First-principles data

Calculations on a neutral Ta vacancy in Ta2VFe3 (space group P63/mmc) (36-atom cell, from the pure elements) with DFT-PBEsol yield a formation energy E_f of 3.59 eV.
Calculations on a neutral vanadium-on-Cr antisite (next to 2 Cr and 6 V) in V₃Cr₅ (space group Im3̄m) (32-atom supercell) with DFT (r2SCAN) yield a density of electronic states g(E) within roughly 0.4 eV on either side of the Fermi level of 0.818 states/eV per atom.
Calculations on CrMnSb₂O₈(100) surface (space group Cmmm) (9.6 Å slab) with hybrid DFT (HSE06) (remark: not the ground state; doubtful: it includes the strain energy of another functional's geometry) yield an E_surf of 2.11 J/m2.
Calculations on UV₂O₆ (space group P3̄1m) with hybrid DFT (HSE06) (remark: doubtful) yield a calculated VBM–CBM gap of 0.00 eV.
Calculations on the As_P defect in cobalt(III) phosphate (space group Pnma) (doped with 25% arsenic) with AM05+U (remark: not the ground state) yield a total magnetic moment per cell of 16 μ_B and a highest spin magnetic moment among all atomic sites of 3.219 μ_B.
With DFT (LDA), we obtain for the Fe_Ga defect (site 1 of 6) in Ga₆TeSe₅ (space group P3m1) (substituted fraction x = 1/18) (remark: doubtful: the moment doesn't fit the electron count, so bands are partly filled on this k-mesh) a total magnetic moment per cell of 3.78 μ_B and a highest spin magnetic moment among all atomic sites of 2.973 μ_B.
Calculations on NiNbO₄ (space group I4₁md) with PBEsol+DMFT yield a largest paramagnetic-state d-shell local moment at long times of 0.896 μ_B and a largest instantaneous d-shell moment m_inst of 1.374 μ_B.
With DFT-PBEsol, we obtain for the Sc_Ca defect (11-fold site) in Ca₃SiO (space group Imma) (doped with 4.17% scandium) (remark: doubtful) a total magnetic moment per cell of 0.109 μ_B and a highest spin magnetic moment among all atomic sites of 0.034 μ_B.
Calculations on the V_Ga[0] defect (site 2 of 2) in InGa₆AlN₈ (space group P4̄m2) (32-atom supercell, referenced to the pure elements) with hybrid DFT (HSE06) (remark: doubtful: it includes the strain energy of another functional's geometry) yield a formation energy E_f of 7.58 eV.
Calculations on a 2D sheet of ordered Zr₀.₅Ti₀.₅S₂ with TASK yield a valence band maximum below the vacuum level of 6.62 eV.
With DFT (r2SCAN), we obtain for the (110) surface of CdSiP2 (space group I-42d) (6.0 Å film) a CBM depth below vacuum of 4.67 eV.
With BLYP, we obtain for the (100) surface of La2AgCu (space group Pmn21) (7.0 Å film) a density of electronic states g(E) within roughly 0.2 eV on either side of the Fermi level of 1.129 states/eV per atom.
With DFT (r2SCAN), we obtain for Zr₆GeSb₂(101̄0) surface (space group P6̄2m) (19.5 Å slab) an average nearest-neighbour interatomic distance of 2.844 Å, a film thickness measured between the outermost atomic centers of 17.80 Å and a minimum atomic pair distance r_min of 2.713 Å.
With PBEsol+D3(BJ), we obtain for the V_Ba[0] defect (site 2 of 2) in barium bismuthate (space group R3) (30-atom supercell) (remark: doubtful) a total magnetic moment per cell of 0.250 μ_B and a highest spin magnetic moment among all atomic sites of 0.039 μ_B.
With DD-r²SCANH, we obtain for ScInS₃ (space group Cc) a calculated largest spacing between adjacent energy levels near the Fermi level of 3.039 eV and a calculated energy of the lowest unoccupied state relative to the highest occupied state of 3.039 eV.
Calculations on the Sb_Sn defect in CaSnP₂O₈ (space group C2/m) (substituted fraction x = 1/4) with r²SCAN+rVV10 yield a total magnetic moment per cell of 1 μ_B and a highest spin magnetic moment among all atomic sites of 0.229 μ_B.